{"formula": "rankinite (Ca3Si2O7)", "xc": "r2SCAN, quasi-harmonic to first order", "direction-averaged linear expansion coefficient αL(300 K) computed with the r2SCAN functional [ppm/K]": 10.8, "r2SCAN average linear TEC in the range 300–1000 K [ppm/K]": 12.2, "average Grüneisen parameter at room temperature (r2SCAN)": 1.33, "r2SCAN thermal pressure coefficient at room temperature [MPa/K]": 2.89}